Compound & Theory & Remark & Result \\
\hline
glassy Hf$_{0.58}$Si$_{0.3}$Al$_{0.12}$O$_{1.32}$N$_{0.42}$ & r2SCAN+rVV10 & a learned potential made the glass & mass density 6.912 g cm⁻³; E 138 GPa; mean cation coordination number 5.26; average nearest-neighbor bond length 1.992 Å; energy of formation ΔE$_{f}$ -2.89 eV/atom \\
glassy Te$_{87}$Si$_{13}$ & r2SCAN+rVV10 & a learned potential made the glass & mass density 5.252 g cm⁻³; E 19.2 GPa; mean number of nearest neighbours 2.40; average nearest-neighbor bond length 2.711 Å; energy of formation ΔE$_{f}$ 0.0835 eV/atom \\
glassy In$_{0.59}$Sn$_{0.27}$Ga$_{0.14}$O$_{1.635}$ & r2SCAN+rVV10 & a learned potential made the glass & mass density 6.656 g cm⁻³; E 116 GPa; mean cation coordination number 5.64; average nearest-neighbor bond length 2.107 Å; energy of formation ΔE$_{f}$ -1.81 eV/atom \\
glassy Ta$_{2}$O$_{5}$-Al$_{2}$O$_{3}$-TiO$_{2}$ (molar ratio 48.6:34.9:16.5) & r2SCAN+rVV10 & a learned potential made the glass & mass density 6.021 g cm⁻³; E 109 GPa; mean cation coordination number 5.18; average nearest-neighbor bond length 1.911 Å; energy of formation ΔE$_{f}$ -3.10 eV/atom \\
glassy Se$_{30}$As$_{28}$Ge$_{21}$Sb$_{21}$ & r2SCAN+rVV10 & a learned potential made the glass & mass density 5.113 g cm⁻³; E 30.8 GPa; mean number of nearest neighbours 2.95; average nearest-neighbor bond length 2.550 Å; energy of formation ΔE$_{f}$ -0.0249 eV/atom \\
amorphous Si88Y12 oxynitride with 79% N & r2SCAN+rVV10 & a learned potential made the glass & mass density 3.291 g cm⁻³; E 202 GPa; mean cation coordination number 4.29; average nearest-neighbor bond length 1.851 Å; energy of formation ΔE$_{f}$ -1.55 eV/atom \\
glassy Te$_{40.2}$As$_{27}$Sb$_{16}$Se$_{8.8}$Ge$_{8}$ & a learned potential & - & mass density 5.345 g cm⁻³; atomic density 31.02 atoms/nm³; mean number of nearest neighbours per atom 2.773 \\
glassy Hf$_{0.39}$Zr$_{0.36}$La$_{0.25}$O$_{0.94}$N$_{0.62}$ & r2SCAN+rVV10 & a learned potential made the glass & mass density 7.294 g cm⁻³; E 130 GPa; mean cation coordination number 5.99; average nearest-neighbor bond length 2.245 Å; energy of formation ΔE$_{f}$ -2.88 eV/atom \\
melt-quenched amorphous Fe$_{76}$Nb$_{12}$Ni$_{12}$ & DFT-r2SCAN & a learned potential made the glass & mass density 7.994 g cm⁻³; mean number of nearest neighbours 12.7; average nearest-neighbor bond length 2.632 Å; energy of formation ΔE$_{f}$ 0.120 eV/atom \\
amorphous Zn51Sn49 oxide & r2SCAN+rVV10 & a learned potential made the glass & mass density 6.196 g cm⁻³; E 123 GPa; mean cation coordination number 5.09; average nearest-neighbor bond length 2.039 Å; energy of formation ΔE$_{f}$ -1.69 eV/atom \\
glassy Si$_{0.73}$B$_{0.27}$O$_{0.37}$N & r2SCAN+rVV10 & a learned potential made the glass & mass density 2.708 g cm⁻³; E 189 GPa; mean cation coordination number 3.74; average nearest-neighbor bond length 1.657 Å; energy of formation ΔE$_{f}$ -1.45 eV/atom \\
glassy Y$_{2}$O$_{3}$-doped ZrO$_{2}$ (13 mol% Y$_{2}$O$_{3}$) & r2SCAN+rVV10 & a learned potential made the glass & mass density 5.353 g cm⁻³; E 130 GPa; mean cation coordination number 6.48; average nearest-neighbor bond length 2.171 Å; energy of formation ΔE$_{f}$ -3.71 eV/atom \\
amorphous W77Cu23 & DFT-r2SCAN & a learned potential made the glass & mass density 16.88 g cm⁻³; mean number of nearest neighbours 12.6; average nearest-neighbor bond length 2.808 Å; energy of formation ΔE$_{f}$ 0.453 eV/atom \\
amorphous Zr55Hf45 oxide & r2SCAN+rVV10 & a learned potential made the glass & mass density 7.137 g cm⁻³; E 134 GPa; mean cation coordination number 6.42; average nearest-neighbor bond length 2.119 Å; energy of formation ΔE$_{f}$ -3.67 eV/atom \\
melt-quenched amorphous Co$_{68}$B$_{16}$Hf$_{16}$ & DFT-r2SCAN & a learned potential made the glass & mass density 10.15 g cm⁻³; mean number of nearest neighbours 11.9; average nearest-neighbor bond length 2.524 Å; energy of formation ΔE$_{f}$ -0.0987 eV/atom \\
melt-quenched amorphous Co$_{83}$Zr$_{17}$ & DFT-r2SCAN & a learned potential made the glass & mass density 8.392 g cm⁻³; mean number of nearest neighbours 12.4; average nearest-neighbor bond length 2.623 Å; energy of formation ΔE$_{f}$ -0.0193 eV/atom \\
glassy In$_{2}$O$_{3}$-SnO$_{2}$-WO$_{3}$ (molar ratio 38.9:33.3:27.8) & r2SCAN+rVV10 & a learned potential made the glass & mass density 6.934 g cm⁻³; E 100 GPa; mean cation coordination number 5.78; average nearest-neighbor bond length 2.085 Å; energy of formation ΔE$_{f}$ -1.90 eV/atom \\
amorphous Si64B28Ba8 oxide & r2SCAN+rVV10 & a learned potential made the glass & mass density 2.505 g cm⁻³; E 50.9 GPa; mean cation coordination number 4.01; average nearest-neighbor bond length 1.754 Å; energy of formation ΔE$_{f}$ -2.90 eV/atom \\
glassy Se$_{81}$Ge$_{11}$Te$_{8}$ & r2SCAN+rVV10 & a learned potential made the glass & mass density 4.397 g cm⁻³; E 13.4 GPa; mean number of nearest neighbours 2.23; average nearest-neighbor bond length 2.402 Å; energy of formation ΔE$_{f}$ -0.00619 eV/atom \\
glassy HfO$_{2}$-Y$_{2}$O$_{3}$ (molar ratio 80.2:19.8) & r2SCAN+rVV10 & a learned potential made the glass & mass density 8.119 g cm⁻³; E 144 GPa; mean cation coordination number 6.46; average nearest-neighbor bond length 2.177 Å; energy of formation ΔE$_{f}$ -3.79 eV/atom \\
glassy Se$_{48}$S$_{29}$Sb$_{23}$ & r2SCAN+rVV10 & a learned potential made the glass & mass density 4.276 g cm⁻³; E 15.1 GPa; average nearest-neighbor bond length 2.471 Å; energy of formation ΔE$_{f}$ -0.0503 eV/atom \\
amorphous Ta54Ti36Hf10 oxide & r2SCAN+rVV10 & a learned potential made the glass & mass density 6.698 g cm⁻³; E 94.6 GPa; mean cation coordination number 5.65; average nearest-neighbor bond length 1.966 Å; energy of formation ΔE$_{f}$ -3.17 eV/atom \\
glassy SiO$_{2}$-Al$_{2}$O$_{3}$ (molar ratio 71:29) & a learned potential & - & mass density 2.427 g cm⁻³; atomic density 72.44 atoms/nm³; mean cation coordination number 4.113 \\
amorphous Co39B34Fe27 & DFT-r2SCAN & a learned potential made the glass & mass density 7.544 g cm⁻³; mean number of nearest neighbours 11.9; average nearest-neighbor bond length 2.354 Å; energy of formation ΔE$_{f}$ -0.0372 eV/atom \\
glassy SnO$_{2}$-ZnO-SiO$_{2}$ (molar ratio 56:32:12) & r2SCAN+rVV10 & a learned potential made the glass & mass density 5.790 g cm⁻³; E 111 GPa; mean cation coordination number 5.17; average nearest-neighbor bond length 2.010 Å; energy of formation ΔE$_{f}$ -1.86 eV/atom \\
melt-quenched amorphous Co$_{48}$Fe$_{40}$P$_{12}$ & DFT-r2SCAN & a learned potential made the glass & mass density 7.903 g cm⁻³; mean number of nearest neighbours 12.4; average nearest-neighbor bond length 2.536 Å; energy of formation ΔE$_{f}$ -0.0533 eV/atom \\
glassy Al$_{2}$O$_{3}$-Ta$_{2}$O$_{5}$-TiO$_{2}$ (molar ratio 57:18.4:24.6) & r2SCAN+rVV10 & a learned potential made the glass & mass density 4.735 g cm⁻³; E 141 GPa; mean cation coordination number 4.99; average nearest-neighbor bond length 1.873 Å; energy of formation ΔE$_{f}$ -3.18 eV/atom \\
glassy Ta$_{2}$O$_{5}$-La$_{2}$O$_{3}$-ZrO$_{2}$-TeO$_{2}$ (molar ratio 39.7:19:30.2:11.1) & r2SCAN+rVV10 & a learned potential made the glass & mass density 6.990 g cm⁻³; E 93.1 GPa; mean cation coordination number 6.27; average nearest-neighbor bond length 2.171 Å; energy of formation ΔE$_{f}$ -3.22 eV/atom \\
amorphous As28Si13Te52.5Se6.5 & a learned potential & - & mass density 4.820 g cm⁻³; atomic density 30.00 atoms/nm³; mean number of nearest neighbours per atom 2.612 \\
glassy Ge$_{40}$Te$_{36}$Si$_{13}$Se$_{11}$ & r2SCAN+rVV10 & a learned potential made the glass & mass density 4.936 g cm⁻³; E 32.1 GPa; mean number of nearest neighbours 3.05; average nearest-neighbor bond length 2.564 Å; energy of formation ΔE$_{f}$ 0.0266 eV/atom \\
glassy S$_{82}$Ge$_{18}$ & r2SCAN+rVV10 & a learned potential made the glass & mass density 2.361 g cm⁻³; E 10.9 GPa; mean number of nearest neighbours 2.36; average nearest-neighbor bond length 2.171 Å; energy of formation ΔE$_{f}$ -0.111 eV/atom \\
amorphous La85Hf15 oxynitride with 9% N & r2SCAN+rVV10 & a learned potential made the glass & mass density 6.612 g cm⁻³; E 78.2 GPa; mean cation coordination number 6.10; average nearest-neighbor bond length 2.404 Å; energy of formation ΔE$_{f}$ -3.46 eV/atom \\